DFT results

Q: What does DFT-HSE06 give for AgPdIrF<sub>6</sub> (P4<sub>2</sub>nm)?
A: The calculated band gap is 1.57 eV.

Task: estimate the DFT-r2SCAN result for Cu<sub>2</sub>Cl<sub>3</sub> (Cc).
Answer: calculated band gap 0.00 eV

Q: What does DFT-HSE06 give for CsLiTe<sub>2</sub> (I-42d)?
A: The calculated band gap is 0.00 eV.

Task: estimate the DFT-HSE06 result for AlTe (C2/m).
Answer: calculated band gap 1.53 eV